First-principles data

Q: What does MACE-MPA-0 (machine-learned potential) give for a Fe7Co(100) slab (I4/mmm) (4.0-Å-thick slab)?
A: The surface energy σ is 2.30 J/m².

Task: estimate the rev-vdW-DF2 result for SnSiS2Te2 (P2_1).
Answer: formation enthalpy -0.28 eV per atom

Q: What does r²SCAN give for a Co_Sr^× center in Sr2CoReO6 (P2_1/c) (40-atom simulation cell) (remark: not the ground state; doubtful)?
A: The total spin magnetic moment of the cell is 11 μ_B and the max. atomic spin moment m_s is 2.588 μ_B.

Task: estimate the PBEsol result for Li6Be3Si2Ge (Imm2).
Answer: formation enthalpy -0.19 eV per atom

Task: estimate the HSE06 result for a Ta_Sr center in Sr2Pd3 (C2/c) (sublattice concentration 1/12).
Answer: substitutional energy 3.22 eV

Task: estimate the r²SCAN result for Ag6Zn6Sn (C2/m).
Answer: b 8.865 angstrom and lattice parameter c 5.154 angstrom

Q: What does HSE06 give for a SrRhCoSi2(100) slab (I-4m2) (6.0-Å-thick slab)?
A: The work function φ is 3.56 eV.

Task: estimate the SCAN+rVV10 result for a Mg_Sc center (site 2 of 2) in ScAl2N3 (Cm) (sublattice concentration 1/6).
Answer: total spin magnetic moment of the cell 1 μ_B and max. atomic spin moment m_s 0.225 μ_B

Task: estimate the optB86b-vdW result for Ag2Au6InSb (C2) (remark: doubtful: it includes the strain energy of another functional's geometry).
Answer: mixing energy relative to AgAu3Sb and AgAu3In in the C2/c structure -6.053 meV atom⁻¹

Q: What does HSE06 give for a V_C^× center (next to 6 Hf) in Hf5TaC2 (P3m1) (vs. pure elements, 32 atoms/cell) (remark: doubtful: it includes the strain energy of another functional's geometry)?
A: The ΔE_f is 2.45 eV.

Task: estimate the PBEsol result for Ca6Pt5Ag (Cmmm).
Answer: bulk modulus B_0 74 GPa

Q: What does PET-OMAD-S (machine-learned potential) give for a ScHfAg(001) slab (Pnma) (12.1-Å-thick slab)?
A: The surface energy σ is 2.03 J/m².

Task: estimate the MACE-MPA-0 (machine-learned potential) result for V3Cr5 (Im-3m).
Answer: bulk modulus B_0 241 GPa

Task: estimate the MACE-MPA-0 (machine-learned potential) result for BaPdSiGe2 (I4mm).
Answer: V/N 21.7 Å^3/atom

Q: What does HISS give for Mg3Ru (I4/mmm)?
A: The calculated E_gap is 0.00 eV.

Task: estimate the r2SCAN-L result for a neutral Sb-on-As antisite (site 3 of 3) in Al6As5Sb (R3) (48-atom cell, from the pure elements).
Answer: ΔE_f 0.89 eV

Q: What does PBEsol give for InAlGa4PAs5 (Cm)?
A: The formation enthalpy is -0.32 eV per atom.

Task: estimate the HSE06 result for a MgZn2S3(010) slab (Imm2) (17.4-Å-thick slab).
Answer: calculated minimum direct energy gap 3.748 eV

Q: What does rev-vdW-DF2 give for a V_Pd^× center (11-fold site) in ScPd5S (P4/mmm) (28-atom simulation cell)?
A: The DOS near E_F (about ±0.4 eV) is 0.436 states/eV per atom.

Q: What does PBEsol+SOC give for a CoNi2(0001) slab (P-3m1) (6.0-Å-thick slab)?
A: The DOS near E_F (about ±0.2 eV) is 1.334 states/eV per atom, the max. atomic spin moment m_s is 1.756 μ_B and the max. abs. orbital moment on a single atom is 0.074 μ_B.

Q: What does HSE06 give for a neutral Se vacancy (site 3 of 4) in SnPt3Se8 (C2/m) (24-atom cell)?
A: The calculated HOMO-LUMO gap is 0.000 eV.

Task: estimate the AM05 result for HfZr2AlN (Cmcm) (remark: doubtful: it includes the strain energy of another functional's geometry).
Answer: formation enthalpy -1.03 eV per atom

Task: estimate the PBEsol result for K2MnI5Cl (I4mm).
Answer: max. atomic spin moment m_s 3.146 μ_B

Task: estimate the r²SCAN result for V5Ir4Pt (P4/mmm).
Answer: lattice parameter along the a axis 2.727 angstrom, lattice parameter c 18.46 angstrom, calculated density 14.75 g cm⁻³, average distance from each atom to its closest neighbor 2.656 angstrom and minimum interatomic distance 2.640 angstrom